non-crystalline In–Ga–Zn oxide with [In]:[Ga]:[Zn] = 4:2:3, O atom (bonded to 3 In and 1 Ga; 2.78 Å from the defect) at an O vacancy holding one H (charge -1; as H on metal; the missing O was bonded to 2 In and 1 Ga; nearest metals Ga at 1.7 Å, In at 2.1 Å, Zn at 2.7 Å, In at 3.4 Å and Zn at 3.5 Å) by HSE06 on r²SCAN geometries (remark: such values missed their lab check; a learned potential made the glass; it may ionize in a larger cell; metals trap two of the electrons, and in HSE06 such forms are almost never as stable as charge +1; includes a lasting rearrangement of the glass) → electric quadrupole coupling constant C_Q of the O-17 nucleus -2.23 MHz
low-density a-InGaZnO4 (ρ = 5.24 g/cm³), O atom (bonded to 1 In, 1 Ga and 1 Zn; 3.73 Å from the defect) at an O vacancy (charge +2; the missing O was bonded to 2 Ga and 1 Zn; nearest metals Ga at 2.2 Å, Zn at 2.3 Å, Ga at 2.6 Å, Zn at 3.0 Å and Ga at 3.3 Å) by HSE06 on r²SCAN geometries (remark: such values missed their lab check; a learned potential made the glass; the structure isn't a minimum in HSE06; includes a lasting rearrangement of the glass) → electric quadrupole coupling constant C_Q of the O-17 nucleus 5.66 MHz
non-crystalline In–Ga–Zn oxide with [In]:[Ga]:[Zn] = 4:1:1, O atom (bonded to 4 In; 3.18 Å from the defect) at an O vacancy holding two H (charge +2; as one H on metal and a hydroxyl; the missing O was bonded to 4 In; nearest metals In at 2.1 Å, In at 2.2 Å, In at 2.3 Å, In at 2.7 Å and In at 3.6 Å) by LAK on r²SCAN geometries (remark: such values missed their lab check; a learned potential made the glass; includes a lasting rearrangement of the glass) → electric quadrupole coupling constant C_Q of the O-17 nucleus -2.25 MHz
amorphous In-Ga-O with In:Ga = 3:1, O atom (bonded to 2 In and 1 Ga; to 3 In and 1 Ga without the defect; 2.48 Å from the defect) at an O vacancy (charge +2; the missing O was bonded to 4 In; nearest metals In at 2.0 Å, In at 2.2 Å, In at 2.3 Å, In at 3.0 Å and Ga at 3.2 Å) by LAK on r²SCAN geometries (remark: such values missed their lab check; a learned potential made the glass) → electric quadrupole coupling constant C_Q of the O-17 nucleus 3.61 MHz
non-crystalline In–Ga–Zn oxide with [In]:[Ga]:[Zn] = 2:1:1, O atom (bonded to 3 In and 1 Ga at 2.02 to 2.31 Å), defect-free quenched configuration #1 by r²SCAN with semicore states (remark: such values missed their lab check; a learned potential made the glass) → electric quadrupole coupling constant C_Q of the O-17 nucleus 2.76 MHz
non-crystalline In–Ga–Zn oxide with [In]:[Ga]:[Zn] = 1:3:2, O atom (bonded to 3 Ga; 3.86 Å from the defect) at interstitial H (charge -1; as H on metal; nearest metals In at 1.8 Å, Zn at 2.2 Å, Zn at 2.9 Å, Zn at 2.9 Å and Ga at 3.1 Å) by r²SCAN (remark: such values missed their lab check; a learned potential made the glass; usually not the lowest form at this charge; includes a lasting rearrangement of the glass) → electric quadrupole coupling constant C_Q of the O-17 nucleus 4.78 MHz, EFG asymmetry parameter η 0.09
non-crystalline In–Ga–Zn oxide with [In]:[Ga]:[Zn] = 1:3:6, O atom (bonded to 2 In and 2 Zn; 3.76 Å from the defect) at an O vacancy holding two H (charge 0; as two H on metals; the missing O was bonded to 1 In, 1 Ga and 2 Zn; nearest metals Ga at 1.8 Å, Zn at 1.8 Å, Zn at 2.5 Å, In at 2.9 Å and Zn at 3.5 Å) by LAK on r²SCAN geometries (remark: such values missed their lab check; a learned potential made the glass; includes a lasting rearrangement of the glass) → electric quadrupole coupling constant C_Q of the O-17 nucleus 2.18 MHz
amorphous In-Ga oxide (In:Ga = 1:2), O atom (bonded to 2 In and 1 Ga; 3.94 Å from the defect) at interstitial H (charge +1; as a hydroxyl; nearest metals Ga at 2.3 Å, In at 2.5 Å, In at 2.5 Å, Ga at 2.7 Å and Ga at 2.9 Å) by HSE06 on r²SCAN geometries (remark: such values missed their lab check; a learned potential made the glass) → electric quadrupole coupling constant C_Q of the O-17 nucleus 4.76 MHz
non-crystalline In–Ga–Zn oxide with [In]:[Ga]:[Zn] = 1:1:4, O atom (bonded to 1 Ga and 2 Zn; 3.46 Å from the defect) at an O vacancy holding one H (charge -1; as H on metal; the missing O was bonded to 1 In and 3 Zn; nearest metals Zn at 1.6 Å, Zn at 1.8 Å, In at 2.0 Å, Zn at 2.1 Å and Zn at 3.5 Å) by HSE06 on r²SCAN geometries (remark: such values missed their lab check; a learned potential made the glass; it may ionize in a larger cell; metals trap two of the electrons, and in HSE06 such forms are almost never as stable as charge +1) → electric quadrupole coupling constant C_Q of the O-17 nucleus 5.19 MHz
non-crystalline In–Ga–Zn oxide with [In]:[Ga]:[Zn] = 3:1:2, O atom (bonded to 1 In, 1 Ga and 1 Zn at 1.81 to 2.14 Å), defect-free quenched configuration #3 by HSE06 on r²SCAN geometries (remark: such values missed their lab check; a learned potential made the glass) → electric quadrupole coupling constant C_Q of the O-17 nucleus 5.23 MHz
amorphous In-Ga-Zn oxide (In:Ga:Zn = 1:1:2), O atom (neighbours Ga at 1.85 Å (which has 4 O), Zn at 1.98 Å (3 O), Zn at 2.01 Å (4 O), Zn at 2.29 Å (4 O); 2.66 Å from the defect) at an O vacancy holding one H (charge -1; as H on metal; the missing O was bonded to 1 In and 2 Zn; nearest metals Zn at 1.6 Å, Zn at 1.9 Å, In at 2.0 Å, Zn at 3.0 Å and Zn at 3.1 Å) by HSE06 on r²SCAN geometries (remark: such values missed their lab check; a learned potential made the glass; it may ionize in a larger cell; metals trap two of the electrons, and in HSE06 such forms are almost never as stable as charge +1) → electric quadrupole coupling constant C_Q of the O-17 nucleus -3.77 MHz, EFG asymmetry parameter η 0.72
non-crystalline In–Ga–Zn oxide with [In]:[Ga]:[Zn] = 5:1:3, O atom (of a hydroxyl; neighbours Ga at 1.90 Å (which has 4 O), Zn at 1.99 Å (4 O); H at 0.966 Å; 0.97 Å from the defect) at interstitial H (charge +1; as a hydroxyl; nearest metals Ga at 2.4 Å, Zn at 2.5 Å, Zn at 2.6 Å, Zn at 3.1 Å and Ga at 3.2 Å) by LAK on r²SCAN geometries (remark: such values missed their lab check; a learned potential made the glass; includes a lasting rearrangement of the glass; the sign means little, as η is near 1) → electric quadrupole coupling constant C_Q of the O-17 nucleus -7.18 MHz, EFG asymmetry parameter η 0.94
amorphous In-Zn-O with In:Zn = 2:1, O atom (bonded to 3 In and 1 Zn at 2.07 to 2.24 Å), defect-free quenched configuration #1 by r²SCAN (remark: such values missed their lab check; a learned potential made the glass) → electric quadrupole coupling constant C_Q of the O-17 nucleus -1.42 MHz, EFG asymmetry parameter η 0.36
non-crystalline In–Ga–Zn oxide with [In]:[Ga]:[Zn] = 3:1:1, O atom (bonded to 2 Ga and 1 Zn; 3.61 Å from the defect) at an O vacancy (charge 0; the missing O was bonded to 2 In and 2 Zn; nearest metals In at 1.7 Å, Zn at 2.1 Å, In at 2.2 Å, Zn at 2.6 Å and Ga at 3.2 Å) by HSE06 on r²SCAN geometries (remark: such values missed their lab check; a learned potential made the glass) → electric quadrupole coupling constant C_Q of the O-17 nucleus 5.17 MHz
non-crystalline In–Ga–Zn oxide with [In]:[Ga]:[Zn] = 1:4:1, O atom (bonded to 1 In and 2 Ga; 2.72 Å from the defect) at an O vacancy (charge 0; the missing O was bonded to 1 In and 2 Ga; nearest metals In at 1.1 Å, Ga at 1.5 Å, Ga at 3.2 Å, Ga at 3.3 Å and Ga at 3.4 Å) by HSE06 on r²SCAN geometries (remark: such values missed their lab check; a learned potential made the glass; includes a lasting rearrangement of the glass) → electric quadrupole coupling constant C_Q of the O-17 nucleus 6.03 MHz
amorphous In2O3, O atom (bonded to 3 In; 3.13 Å from the defect) at interstitial H (charge -1; as a hydroxyl; nearest metals In at 2.9 Å, In at 2.9 Å, In at 2.9 Å, In at 3.0 Å and In at 3.0 Å) by HSE06 on r²SCAN geometries (remark: such values missed their lab check; a learned potential made the glass; it may ionize in a larger cell; metals trap two of the electrons, and in HSE06 such forms are almost never as stable as charge +1; includes a lasting rearrangement of the glass) → electric quadrupole coupling constant C_Q of the O-17 nucleus 5.70 MHz
amorphous In-Zn-O with In:Zn = 1:5, O atom (bonded to 4 Zn; 3.14 Å from the defect) at an O vacancy (charge 0; the missing O was bonded to 1 In and 4 Zn; nearest metals Zn at 1.7 Å, Zn at 1.7 Å, In at 2.3 Å, Zn at 2.3 Å and Zn at 2.4 Å) by r²SCAN (remark: such values missed their lab check; a learned potential made the glass; it may ionize in a larger cell; the sign means little, as η is near 1) → electric quadrupole coupling constant C_Q of the O-17 nucleus -2.49 MHz, EFG asymmetry parameter η 0.96
non-crystalline In–Ga–Zn oxide with [In]:[Ga]:[Zn] = 2:2:1, O atom (bonded to 3 In and 1 Zn at 2.09 to 2.15 Å), defect-free quenched configuration #2 by HSE06 on r²SCAN geometries (remark: such values missed their lab check; a learned potential made the glass) → electric quadrupole coupling constant C_Q of the O-17 nucleus -2.06 MHz
amorphous In-Ga-O with In:Ga = 1:1, O atom (bonded to 2 In and 1 Ga at 1.94 to 2.19 Å), defect-free quenched configuration #1 by r²SCAN (remark: such values missed their lab check; a learned potential made the glass) → electric quadrupole coupling constant C_Q of the O-17 nucleus -4.16 MHz, EFG asymmetry parameter η 0.86
amorphous In-Zn-O with In:Zn = 1:2, O atom (bonded to 3 In and 1 Zn at 1.98 to 2.15 Å), defect-free quenched configuration #1 by r²SCAN (remark: such values missed their lab check; a learned potential made the glass) → electric quadrupole coupling constant C_Q of the O-17 nucleus 1.66 MHz, EFG asymmetry parameter η 0.16
non-crystalline In–Ga–Zn oxide with [In]:[Ga]:[Zn] = 10:1:1, O atom (bonded to 3 In; 3.14 Å from the defect) at an O vacancy (charge +2; the missing O was bonded to 3 In; nearest metals In at 1.7 Å, In at 2.3 Å, In at 2.4 Å, In at 3.1 Å and In at 3.3 Å) by r²SCAN (remark: such values missed their lab check; a learned potential made the glass; includes a lasting rearrangement of the glass) → electric quadrupole coupling constant C_Q of the O-17 nucleus 3.93 MHz, EFG asymmetry parameter η 0.31
amorphous In-Zn oxide (In:Zn = 1:1), O atom (of a hydroxyl; neighbours Zn at 1.98 Å (which has 5 O), In at 2.24 Å (5 O); H at 0.999 Å; 1.0 Å from the defect) at interstitial H (charge -1; as a hydroxyl; nearest metals Zn at 2.4 Å, Zn at 2.4 Å, Zn at 2.5 Å, In at 2.7 Å and In at 3.0 Å) by LAK on r²SCAN geometries (remark: such values missed their lab check; a learned potential made the glass; it may ionize in a larger cell; metals trap two of the electrons, and in HSE06 such forms are almost never as stable as charge +1; the sign means little, as η is near 1) → electric quadrupole coupling constant C_Q of the O-17 nucleus -3.46 MHz, EFG asymmetry parameter η 0.97
non-crystalline In–Ga–Zn oxide with [In]:[Ga]:[Zn] = 5:1:6, O atom (bonded to 3 In and 1 Ga at 1.86 to 2.35 Å), defect-free quenched configuration #2 by HSE06 on r²SCAN geometries (remark: such values missed their lab check; a learned potential made the glass) → electric quadrupole coupling constant C_Q of the O-17 nucleus 3.45 MHz